DFT results

Within PBEsol, Zn3Mg3S2Te3Se [Cm, #8] (uniaxial [010] strain of -2%) is found to have a volume of 25.8 Å3/atom.
Within HSE06, W2SiGe [Pmmm, #47] is found to have a volume of 14.9 Å3/atom.